PBEsol with spin–orbit coupling gives Hf3C2N (Immm, orthorhombic) an electron-phonon resistivity at 300 K of 11 μΩ cm.
GGA-PBEsol predicts that SmCo2In (Pmma) has an electron-phonon resistivity at 300 K of 180 μΩ cm.
r²SCAN gives PbCuSm (P63mc, hexagonal) an electron-phonon resistivity at 300 K of 35 μΩ cm.
GGA-PBEsol gives Pt3Co4 (I4/mmm, tetragonal) an electron-phonon resistivity at 300 K of 5 μΩ cm.
r²SCAN gives CuNiSb2 (P-3m1, trigonal) an electron-phonon resistivity at 300 K of 9 μΩ cm.
r²SCAN predicts that SnAg3 (Imm2, orthorhombic) has an electron-phonon resistivity at 300 K of 9 μΩ cm. In experiments on SnAg3 (Cu3Ti type (oP8), Pmmn), the resistivity is 12.5 μΩ cm.
PBEsol with spin–orbit coupling gives BiY2Sb (R-3m, rhombohedral) an electron-phonon resistivity at 300 K of 22 μΩ cm.
r²SCAN predicts that rocksalt indium arsenide has an electron-phonon resistivity at 300 K of 34 μΩ cm.
r²SCAN gives SrPtIn6 (P4/mmm) an electron-phonon resistivity at 300 K of 17 μΩ cm.
r²SCAN predicts that indium triphosphide (InP3) (R-3m, rhombohedral) has an electron-phonon resistivity at 300 K of 77 μΩ cm.
r²SCAN predicts that In2Yb (P63/mmc, hexagonal) has an electron-phonon resistivity at 300 K of 20 μΩ cm.
PBEsol with spin–orbit coupling gives Ir3YB2 (P6/mmm, hexagonal) an electron-phonon resistivity at 300 K of 51 μΩ cm.